Simulation summary

Formula & Symmetry & Case & Functional & Remark & Result \\
\hline
N-doped ZnSe (F-43m, 6.25% of Se sites substituted, 1.4×10²¹ cm⁻³) & - & regularly spaced neutral dopants, constrained to the pristine r2SCAN cell, no SO coupling & r²SCAN & the same calculation in HSE06 missed its lab check & computed doping-induced change in the separation of the host-like conduction and valence band edges -0.248 eV \\
dimerized Si(100) (2×1) with a monolayer of H, one on each dimer atom & - & C atom (in C5H5; bonded to H and 2 C, and to Si of the surface) of the adsorbed product of the step Si-H* + CoCp2 → Si-C5H5* + CoH(C5H5), adsorbed at a surface density of 0.85 × 10¹⁴ per cm² & r2SCAN ΔSCF on r2SCAN+rVV10 geometries & not checked against measurements; the product may have lower forms & C 1s BE shift from C with 4 bonded H neighbors in CH$_{4}$ vapor -1.78 eV; initial-state part of BE(C 1s) − BE(1s of C bonded to 4 H in CH$_{4}$ gas) 1.28 eV; electronic relaxation part of the carbon 1s XPS shift, referenced to C attached to 4 H in CH$_{4}$ vapour -3.06 eV \\
pristine CaO(100) surface & - & reaction CaCl2(py)* + 2 H* (on O) → Ca vacancy holding 2 H + CaCl2(py)(g) (py = pyridine) at a top Ca atom (originally bonded to 5 O), A = 1.37 nm² per surface cell & RPBE//r2SCAN+rVV10 & not checked against measurements; a state may be metastable & energy to desorb the etch product 2.18 eV \\
α-cristobalite SiO2(101) with 4.9 single silanols per nm² & - & band of the antisymmetric Mo-Cl stretch of Cl bonded to Mo (the lower in wavenumber of 2 such; one mode per cell) at the reacting site after the step O-MoCl4* + SiH4 → O-MoHCl3* + SiH3Cl (earlier: MoCl5 binds at O-H and loses Cl as HCl), 1.6 nm² cell & PBEsol & not checked against measurements; the product may have lower forms; less sure, as it couples to atoms that were held & out-of-plane IR intensity per cell 0.0 km/mol \\
alpha-GaN & - & defect pair of Zn incorporated on the Ga sublattice and a F interstitial (Zn$_\text{Ga}$–F$_\text{i}$), charge -1, Cs symmetry, local vibrational mode: the highest of 6, mostly of atoms other than the defect's F & r²SCAN & may lie within the host's longitudinal optical band & mode kinetic energy fraction on N at 2.40 Å from the defect F atom (higher value of 2 such neighbors) 0.41; fraction of the mode's kinetic energy on an N atom 2.40 Å from the defect's F (smaller fraction of 2 such atoms) 0.40; mode kinetic energy fraction on the defect F 0.04; fractional contribution to the kinetic energy of the mode from one nitrogen atom located 2.20 Å from the defect fluorine 0.04 \\
Rh(CH$_{2}$CHCH$_{2}$)(CO)$_{2}$* → Rh(CH$_{2}$CHCH$_{2}$)(CO)* + CO* on Rh(211) with 7.5 CO/nm² preadsorbed & - & lateral cell area: 1.07 nm² & harmonic transition-state theory on r2SCAN+rVV10//rev-vdW-DF2 & the same calculation in rev-vdW-DF2 missed its lab check on clean surfaces' barriers; the layer rearranges into a higher form than its reference, and a lower one may exist; the slab's lower magnetic state isn't used; may be too fast, as any rise to the separated fragments isn't counted & lg(k$_{fwd}$/s⁻¹) at 200 °C 8.0; lg(k$_{fwd}$/s⁻¹) at 300 °C 8.9; lg(k$_{fwd}$/s⁻¹) at 400 °C 9.5 \\
zincblende InP & F$\bar{4}$3m & defect pair of antisite P on the In sublattice and a H interstitial (P$_\text{In}$–H$_\text{i}$), charge +1, C3v symmetry, local vibrational mode: the 8th highest of 9 found about its light atoms, in a phonon gap & r²SCAN & its lab check passed, but had no case like this; further local modes may be missing & harmonic vibrational frequency 211 cm-1 \\
Nb2 cluster adsorbed on clean MgO(100) & - & lowest total energy among the structures sampled, no cluster-surface reaction & rev-vdW-DF2 & the same calculation in r2SCAN+rVV10 missed its lab check; the program warned about an electronic state; a cluster changed between flat and heaped in this method; the heaped form may be barely stable, or a saddle & binding energy per atom relative to free atoms (positive = bound) 3.83 eV \\